Simulation summary

Q: What does DFT-r2SCAN give for ordered LaPd<sub>2</sub>Sn<sub>1.5</sub>Si<sub>0.5</sub> (space group P-4m2, no. 115)?
A: The calculated energy band gap is 0.00 eV.

Task: estimate the DFT-r2SCAN result for Hf2Cu2Sn (space group Cmmm).
Answer: spectral reflectance R(λ) at 450 nm 49 %, spectral reflectance R(λ) at 550 nm 52 %, spectral reflectance R(λ) at 633 nm 53 % and spectral reflectance R(λ) at 650 nm 52 %

Task: estimate the r2SCAN+rVV10 result for K<sub>4</sub>PuSe<sub>8</sub>Y<sub>3</sub> (space group R-3m, no. 166).
Answer: avg. Bader vol. (K) 21.2 Å^3, avg. Bader vol. (Y) 15.4 Å^3, avg. Bader vol. (Pu) 21.5 Å^3 and avg. Bader vol. (Se) 38.8 Å^3

Task: estimate the DFT-r2SCAN result for RaYbF5 (space group C2/c).
Answer: enthalpy of formation -4.14 eV per atom

Task: estimate the DFT-r2SCAN result for CrIr<sub>2</sub>Mo (space group P4/mmm, no. 123).
Answer: magnetic moment 0.00 μ_B/atom

Q: What does r2SCAN+rVV10 give for C<sub>12</sub>H<sub>13</sub>BrO<sub>3</sub> (space group P2<sub>1</sub>, no. 4)?
A: The C 2p electron count per atom (filled states) is 2.7, the centre of gravity of the occupied C 2p states with respect to the top of the valence band is -4.56 eV, the H 1s electron count per atom (filled states) is 0.7, the centre of gravity of the occupied H 1s states with respect to the top of the valence band is -5.12 eV, the O 2p electron count per atom (filled states) is 4.5 and the centre of gravity of the occupied O 2p states with respect to the top of the valence band is -3.20 eV.

Q: What does DFT-r2SCAN give for Fe<sub>2</sub>ScTa (space group P4/mmm, no. 123)?
A: The real part of the dielectric constant at a wavelength of 633 nm is 11 and the imaginary part of the dielectric function at 633 nm is 24.

Task: estimate the r2SCAN with spin–orbit coupling result for Mg3(TeO3)2Br2 (space group C2/m).
Answer: valence-band spin-splitting energy 0.00 meV, VB spin-splitting coefficient α 0.00 eV Å, SOC-induced conduction-band spin splitting 0.00 meV and k-linear conduction-band spin-splitting coefficient 0.00 eV Å

Task: estimate the DFT-r2SCAN result for BiMnPd<sub>6</sub> (space group P4/mmm, no. 123).
Answer: volume dependence of the magnetic moment, ∂ln m/∂ln V 0.17 and bulk modulus 151 GPa

Q: What does DFT-r2SCAN give for SnTaTi<sub>2</sub> (space group Cmcm, no. 63)?
A: The reflectance dip wavelength is 420 nm and the dip reflectivity R<sub>dip</sub> is 45 %.

Task: estimate the r2SCAN+rVV10 result for Sn(OH)Cl (space group C2/m).
Answer: energy offset between the first and second valence bands 0.35 eV

Q: What does r2SCAN+rVV10 give for Bi<sub>2</sub>CeCs<sub>2</sub>Se<sub>6</sub> (space group C2/m, no. 12)?
A: The cell volume per atom is 35.8 Å^3/atom.

Q: What does DFT-r2SCAN give for Rh<sub>6</sub>SnTa (space group P4/mmm, no. 123)?
A: The calculated fundamental gap including spin–orbit effects is 0.00 eV.

Q: What does DFT-r2SCAN give for K2Tl2IrO6 (space group C2/m)?
A: The bulk modulus is 66 GPa.

Task: estimate the DFT-r2SCAN result for BaPd<sub>5</sub>Sb<sub>2</sub> (space group Immm, no. 71).
Answer: L* (CIELAB colour) 75, CIELAB a* 2, colour coordinate b* 4 and metric chroma C*<sub>ab</sub> 4

Task: estimate the DFT-r2SCAN result for BrF<sub>2</sub>LiPb (space group Cmcm, no. 63).
Answer: m<sub>e</sub>*[001] 0.64 m_0, electron effective mass along [100] 1.0 m_0 and m<sub>e</sub>* along b 1.9 m_0

Task: estimate the DFT-r2SCAN result for H<sub>2</sub>NaPd<sub>3</sub> (space group Cmmm, no. 65).
Answer: spectral reflectance R(λ) at 450 nm 43 %, spectral reflectance R(λ) at 550 nm 50 %, spectral reflectance R(λ) at 633 nm 50 % and spectral reflectance R(λ) at 650 nm 49 %

Q: What does DFT-r2SCAN give for AgCrS<sub>4</sub>Ti (space group Cm, no. 8)?
A: The avg. Bader vol. (Ag) is 18.2 Å^3, the avg. Bader vol. (Cr) is 9.5 Å^3, the avg. Bader vol. (Ti) is 8.8 Å^3 and the avg. Bader vol. (S) is 24.0 Å^3.

Q: What does r2SCAN+rVV10 give for BaS<sub>2</sub>Sn (space group Pnma, no. 62)?
A: The calculated smallest direct band-gap energy E<sub>g</sub>,dir is 1.56 eV and the calculated fundamental gap including spin–orbit effects is 1.52 eV.
When BaS2Sn (monoclinic, P21/c) is measured, the band gap is 2.4 eV.

Q: What does DFT-r2SCAN give for FePd (space group Pmma, no. 51)?
A: The nearest-neighbour Fe–Pd distance is 2.66 angstrom.

Task: estimate the DFT-r2SCAN result for dolomite-type B<sub>2</sub>O<sub>6</sub>SnSr.
Answer: boron electric field gradient (V<sub>zz</sub>) 2.76 ×10²¹ V/m², EFG asymmetry parameter η at the B site 0.00, B quadrupolar coupling magnitude 2.71 MHz, highest NQR transition frequency for B 1.35 MHz, oxygen electric field gradient (V<sub>zz</sub>) 7.68 ×10²¹ V/m² and EFG asymmetry parameter η at the O site 0.95

Q: What does r2SCAN+rVV10 give for K2AgCuCl4 (space group Imma)?
A: The hole effective mass along [100] is 19 m_0, the m*<sub>h</sub>,b is 33 m_0 and the m<sub>h</sub>* along c is 36 m_0.

Task: estimate the r2SCAN+U result for Br<sub>6</sub>CaPuTl (space group P-31c, no. 163).
Answer: absolute local spin moment on Pu including SOC 4.65 Bohr magnetons and net spin moment with SOC 4.86 μB per formula unit

Q: What does DFT-r2SCAN give for Ga<sub>2</sub>Ra (space group P6/mmm, no. 191)?
A: The Ga 4s electron count per atom (filled states) is 1.2, the gallium 4s band centre (filled states only, Fermi level at zero) is -6.22 eV, the Ga 4p electron count per atom (filled states) is 2.5 and the gallium 4p band centre (filled states only, Fermi level at zero) is -2.19 eV.

Q: What does DFT-r2SCAN give for Ba3YbTa2O9 (space group P-3m1)?
A: The nearest-neighbour Ta–O distance is 1.93 angstrom, the nearest-neighbour Yb–O distance is 2.25 angstrom and the nearest-neighbour Ba–O distance is 2.92 angstrom.

Q: What does DFT-r2SCAN give for Ag<sub>8</sub>In<sub>3</sub>Sr (space group R3m, no. 160)?
A: The plasma frequency ω<sub>p</sub> is 4.79 eV, the RMS Fermi velocity is 6.08 ×10⁵ m/s, the figure of merit ρ<sub>0λ</sub> is 14.8 ×10⁻¹⁶ Ω m², the plasma frequency along the direction where it is lowest is 4.29 eV, the ħω_p (max) is 5.02 eV and the figure of merit ρλ along the optimal transport axis is 13.5 ×10⁻¹⁶ Ω m².

Task: estimate the DFT-r2SCAN result for Cu<sub>2</sub>Pd<sub>8</sub>Rh (space group C2/m, no. 12).
Answer: magnetic moment at the Rh site 0.82 Bohr magnetons and magnetic moment at the Cu site 0.05 Bohr magnetons

Task: estimate the DFT-r2SCAN result for Co<sub>2</sub>NiRh<sub>5</sub> (space group I4/mmm, no. 139).
Answer: maximum ρλ over the transport axes 6.80 ×10⁻¹⁶ Ω m² and current spin polarisation P -12 %

Q: What does DFT-r2SCAN give for Pd2Zn13 (space group C2/m)?
A: The spectral reflectance R(λ) at 450 nm is 67 %, the spectral reflectance R(λ) at 550 nm is 67 %, the spectral reflectance R(λ) at 633 nm is 70 % and the spectral reflectance R(λ) at 650 nm is 71 %.

Task: estimate the DFT-r2SCAN result for BiBrCdS<sub>2</sub> (space group C2/m, no. 12).
Answer: electron DOS mass m<sub>de</sub> 0.84 m_0, effective density of states in the conduction band at 300 K 1.9e+19 per cm³, spacing of the two lowest CBs 0.40 eV, effective hole mass 1.1 m_0, density-of-states mass m<sub>d</sub>* for holes 1.3 m_0 and valence band effective density of states N<sub>v</sub> at 300 K 3.6e+19 per cm³

Q: What does DFT-r2SCAN give for HfMg<sub>2</sub>N<sub>4</sub>Ta (space group P2/m, no. 10)?
A: The L* (CIELAB colour) is 41, the CIELAB a* is -1, the colour coordinate b* is -20 and the metric chroma C*<sub>ab</sub> is 20.

Task: estimate the DFT-r2SCAN result for TiMnFeSn (space group F-43m).
Answer: Sn 5s electron count per atom (filled states) 1.4, tin 5s band centre (filled states only, Fermi level at zero) -8.87 eV, Sn 5p electron count per atom (filled states) 3.5 and tin 5p band centre (filled states only, Fermi level at zero) -3.89 eV